Computed values

Ni3GeSi2 [P21/m] by r2SCAN+rVV10 => density of states within about 0.4 eV of the Fermi energy 0.299 states/eV per atom
GdAu2Si2 [I4/mmm] by DFT-PBEsol => net spin moment 1.38 μB per atom
FeCo3Pd2(11-20) surface [P3m1], 5.2 Å thick film by HSEsol => density of states within about 0.2 eV of the Fermi energy 0.314 states/eV per atom, degree of spin polarisation around E_F 3.52 %, maximum local spin moment 3.323 μB
Sc7P3 [P63mc], W substituting for Sc (site 1 of 3), 1 in 28 by vdW-DF2 => density of states within about 0.4 eV of the Fermi energy 0.970 states/eV per atom
Bi2SSe2 [Pnma] by DFT-PBEsol => calculated E_g 0.87 eV
CrAlSe3 [P21/m] by rVV10 => bulk modulus B_0 30 GPa
In8N3As5 [I-4m2], silicon at the arsenic position (Si_As) (site 1 of 2), substituted fraction x = 1/10 by r2SCAN+SOC (remark: doubtful: it includes the strain energy of another functional's geometry) => substitution energy E_sub 1.57 eV
CaMoO3 [Pnma], Sb substituting for Ca, 25% Sb by DFT (LDA) => density of states within about 0.4 eV of the Fermi energy 0.480 states/eV per atom
In2Se5 [I4/m], (100) surface, 7.3 Å film by DFT (r2SCAN) => surface energy γ 0.17 J/m²
Zr2Nb2WC5 [Cm], Ti substituting for Zr (site 2 of 2), 1 in 6 by vdW-DF3-opt1 => density of states within about 0.4 eV of the Fermi energy 0.325 states/eV per atom
RbUCuS3 [Cmcm] by hybrid DFT (HSE06) => density of states within about 0.4 eV of the Fermi energy 0.000 states/eV per atom, maximum local spin moment 1.908 μB
Zr4AlAs [P4/mcc], neutral N interstitial, 24-atom cell by DFT-PBEsol => density of states within about 0.4 eV of the Fermi energy 0.680 states/eV per atom
CaPt3Ga2 [P6/mmm] by HSE12+SOC => calculated E_g 0.00 eV
In6GaAlN8 [Cm], neutral indium vacancy (V_In) (site 2 of 6), 32-site supercell by DFT (r2SCAN) => calculated maximum bandgap in the neighbourhood of the Fermi energy 0.286 eV, calculated energy of the lowest unoccupied state relative to the highest occupied state 0.286 eV
Nb3S [C2], zirconium at the niobium position (Zr_Nb) (4-fold site), substituted fraction x = 1/24 by PET-MAD-S 1.6 (machine-learned potential) => substitution energy E_sub -0.38 eV
Heusler MnCo2Sn, chromium at the tin position (Cr_Sn), substituted fraction x = 1/8 by DFT-PBEsol => substitution energy E_sub 1.00 eV
Zr3PdPtNiAl3 [P-6] by hybrid DFT (HSE06) (remark: doubtful: it includes the strain energy of another functional's geometry) => formation enthalpy -0.95 eV atom⁻¹
ZnSnBi2(110) surface [I-42d], 4.6 Å thick film by DFT-PBEsol => surface energy γ 0.37 J/m²
Pt7Al [Fm-3m], neutral platinum vacancy (V_Pt) (next to 12 Pt), in the aluminum-rich limit, using a cell of 32 atoms by SOGGA => formation energy 1.24 eV
Pd2PtSn2(100) surface [Cmc21], 6.5 Å thick film by PET-OMat-S (machine-learned potential) => surface energy γ 0.98 J/m²
FrK2CrO4 [I-42m] by hybrid DFT (HSE06) (remark: doubtful) => calculated maximum bandgap in the neighbourhood of the Fermi energy 2.194 eV
CdZn2S2Te [P3m1], neutral sulfur vacancy (V_S) (next to 1 Cd and 3 Zn), 24-site supercell by DD-PBE0 => calculated maximum bandgap in the neighbourhood of the Fermi energy 1.765 eV, calculated energy of the lowest unoccupied state relative to the highest occupied state 1.765 eV
TaNb7AsP7 [P2], neutral niobium vacancy (V_Nb) (site 5 of 5), 32-atom cell, μ_i = μ_i(pure element) by DFT-PBEsol => formation energy 4.89 eV
Y4Au3Zn(110) surface [P4/mmm], 5.0 Å thick film by vdW-DF-cx => density of states within about 0.2 eV of the Fermi energy 1.006 states/eV per atom
Mg15AgSi8 [Cm] by DFT (LDA) => density of states within about 0.4 eV of the Fermi energy 0.244 states/eV per atom
Ga7AlP6As2 [Cmm2] by TM => calculated maximum bandgap in the neighbourhood of the Fermi energy 1.370 eV, calculated energy of the lowest unoccupied state relative to the highest occupied state 1.370 eV
Tl2Cu2GeTe4(110) surface [Fmm2], 12.4 Å thick film by DFT-PBEsol => EA 4.37 eV
La2BiTe(101) surface [I41/amd], 11.6 Å thick film by DFT (r2SCAN) => work function 3.20 eV
Sr3PbTe4 [Pmmm], neutral interstitial hydrogen (H_i), 32-site supercell by DFT (r2SCAN) => max. displacement of host atoms 0.198 Å
SrPdGe3 [I4mm], cadmium at the palladium position (Cd_Pd), substituted fraction x = 1/5 by optB86b-vdW (remark: doubtful: it includes the strain energy of another functional's geometry) => substitution energy E_sub 1.61 eV
SnTaNbO6(010) surface [Cm], 5.8 Å thick film by MACE-MPA-0 (machine-learned potential) => surface energy γ 0.52 J/m²
TaSi2C3 [Cmc21], (110) surface, 4.9 Å film by DFT-PBEsol => work function 3.42 eV